Calculated properties

## Nb₃WO₈ in Pm3̄m, +2.4% uniaxial strain along [111]
LDA results
D(E) averaged from about 0.4 eV below to about 0.4 eV above EF: 1.074 states/eV per atom
strain-induced change in total energy: 2.555 meV atom⁻¹
uniaxial stress σ (positive in tension): 4.262 GPa

## IrAsO₄ in I4₁md
PBEsol results
D(E) averaged from about 0.4 eV below to about 0.4 eV above EF: 0.372 states/eV per atom
degree of spin polarisation around EF: -5.15 %
largest atomic spin magnetic moment: 0.081 Bohr magnetons

## Hf₅ZrO₆ in P6̄
N12 results
D(E) averaged from about 0.4 eV below to about 0.4 eV above EF: 0.055 states/eV per atom

## YZrZnCd in I4/mmm
PBEsol results
D(E) averaged from about 0.4 eV below to about 0.4 eV above EF: 0.868 states/eV per atom
Voigt–Reuss–Hill shear modulus: 30.65 GPa
E_VRH: 81.99 GPa
highest phonon frequency at q = 0 for the cell used in the calculation: 192.6 cm⁻¹
mixing energy relative to YZrZn₂ and YZrCd₂ in the P4/mmm structure: 27.91 meV atom⁻¹
νH: 0.338

## PdPt3Ag2Ga2 in I4mm
AM05 results
D(E) averaged from about 0.4 eV below to about 0.4 eV above EF: 0.260 states/eV per atom

## Zr6C in P-31m
PBEsol results
D(E) averaged from about 0.4 eV below to about 0.4 eV above EF: 1.032 states/eV per atom
Voigt–Reuss–Hill shear modulus: 47.85 GPa
E_VRH: 124.9 GPa
elastic stiffness constant C11: 177.9 GPa
elastic stiffness constant C12: 69.62 GPa
elastic stiffness constant C13: 73.48 GPa

## Ca₃Pd₆Sn₂Pb in C2/m
BEEF-vdW results
D(E) averaged from about 0.4 eV below to about 0.4 eV above EF: 0.475 states/eV per atom

## half-Heusler YbPtSb
PBEsol results
D(E) averaged from about 0.4 eV below to about 0.4 eV above EF: 5.560 states/eV per atom